Simulation summary

When the reaction La-O + HCl → La-Cl + H-O of one molecule with one La-O bond in La₂Si₂O₇ in the amorphous state (at one 2.51 Å bond picked as typical, with the attacked La bonded to 7 O, and the leaving O to 1 Si and 2 La at angles of 97° and 136° to the bond, before the molecule comes) is calculated with r2SCAN+rVV10 (remark: a learned potential made the glass), the Bader effective charge of the La being attacked is 2.21 e and the Bader effective charge of the departing O atom is -1.54 e.
When the reaction La-O + HBr → La-Br + H-O of one molecule with one La-O bond in La₂O₃ in the amorphous state (after reaction at a representative 2.41 Å La–O bond, attacked La with 6 O neighbours, leaving O with 4 La at 95°, 98°, 110° to the bond) is calculated with r2SCAN+rVV10 (remark: a learned potential made the glass; other bonds change too; the molecule falls apart with no barrier; the attacked bond doesn't fully break), the Bader effective charge of the La being attacked is 2.06 e, the Bader effective charge of the departing O atom is -1.35 e, the AIM charge on the bromine atom from the reactant molecule is -0.70 e and the net atomic charge of the transferred H from Bader analysis is 0.56 e.
We ran r2SCAN+rVV10 on the reaction La-O + H2 → La-H + H-O of one molecule with one La-O bond in LaAlO₃ in the amorphous state (at one 2.22 Å bond picked for a low product, with the attacked La bonded to 6 O, and the leaving O to 3 La at angles of 118° and 127° to the bond, at the transition state) (remark: a learned potential made the glass; the attacked bond doesn't fully break) and found that its Bader effective charge of the La being attacked is 2.17 e, its Bader effective charge of the departing O atom is -1.27 e, its atoms-in-molecules (AIM) net charge of the molecule's attacking hydrogen is -0.42 e and its net atomic charge of the transferred H from Bader analysis is 0.30 e.